Calculated properties

Formula  Space group  Case  Theory  Remark  Result
NbReS3Se  P3m1  -  LDA  -  density of states within about 0.2 eV of the Fermi energy 0.782 states/eV per atom
BaSrTa$_{2}$O$_{6}$  P4/mmm  -  PBEsol  doubtful  density of states within about 0.2 eV of the Fermi energy 0.234 states/eV per atom
PdNiGe2  P21/m  -3% biaxial strain in the (001) plane  LDA  -  density of states within about 0.2 eV of the Fermi energy 0.357 states/eV per atom; strain energy per atom 17.89 meV per atom; average of the two in-plane principal stresses (tension taken as positive) -6.540 GPa
Ga$_{2}$AlN$_{2}$As  P3m1  -  r2SCAN  -  density of states within about 0.2 eV of the Fermi energy 0.161 states/eV per atom
Ti$_{2}$TaHfSi$_{4}$  Pmmm  under biaxial strain of -1% in the (001) plane  PBE  -  density of states within about 0.2 eV of the Fermi energy 0.560 states/eV per atom; strain energy per atom 1.473 meV per atom; average of the two in-plane principal stresses (tension taken as positive) -1.478 GPa
Nb$_{2}$SeTe$_{3}$  P3m1  -  rev-vdW-DF2  -  density of states within about 0.2 eV of the Fermi energy 1.052 states/eV per atom; shear modulus (VRH average) 15.69 GPa; aggregate Young's modulus Y (VRH) 41.41 GPa; second-order elastic constant C$_{11}$ 104.1 GPa; second-order elastic constant C$_{12}$ 36.06 GPa; second-order elastic constant C$_{13}$ 12.26 GPa
YNiSi3  Cmmm  -  PBEsol  doubtful  density of states within about 0.2 eV of the Fermi energy 0.275 states/eV per atom
TaNb$_{2}$N$_{3}$  P-6m2  under biaxial strain of -3% in the (0001) plane  PBEsol  -  density of states within about 0.2 eV of the Fermi energy 0.085 states/eV per atom; strain energy per atom 50.91 meV per atom; average of the two in-plane principal stresses (tension taken as positive) -26.55 GPa
Hf2TiNiSi4  Pm  -  optB86b-vdW  -  density of states within about 0.2 eV of the Fermi energy 0.566 states/eV per atom
TiTaGe$_{2}$Si$_{2}$  F222  under uniaxial strain of -2.25% in the [100] direction, other dimensions fixed  LDA  -  density of states within about 0.2 eV of the Fermi energy 0.282 states/eV per atom
InAlAsN  Pmm2  -  PBE+D3  -  density of states within about 0.2 eV of the Fermi energy 0.271 states/eV per atom; average band velocity magnitude at E$_{F}$ 7.246 10⁵ m/s
Co$_{2}$CuAg  P3m1  -  RPBE  -  density of states within about 0.2 eV of the Fermi energy 0.558 states/eV per atom; maximum site-projected spin moment 1.777 μB